{"compound": "platinum nickel silicide (PtNiSi)", "space_group": "F-43m", "system": "at 15 GPa", "method": "AM05", "density of states within about 0.2 eV of the Fermi level [states/eV per atom]": 0.548, "mean Fermi velocity [10⁵ m/s]": 7.213}
{"compound": "ZrNb3C2N2", "space_group": "Pm", "system": "on the lattice of TaNb3C2N2", "method": "PBE", "density of states within about 0.2 eV of the Fermi level [states/eV per atom]": 0.531}
{"compound": "TiMoGe2Si2", "space_group": "C2", "system": "+2.4% biaxial strain in the (100) plane", "method": "PBE", "density of states within about 0.2 eV of the Fermi level [states/eV per atom]": 0.439}
{"compound": "lanthanum ruthenium aluminum oxide (La2RuAlO6)", "space_group": "R-3", "system": "-0.5% uniaxial strain along [0001]", "method": "PBE", "density of states within about 0.2 eV of the Fermi level [states/eV per atom]": 0.470, "spin polarisation near the Fermi level [%]": -92.93, "largest spin moment on one atom [μB]": 0.738, "energy relative to the unstrained cell [meV/atom]": 0.194, "uniaxial stress, positive in tension [GPa]": -0.860}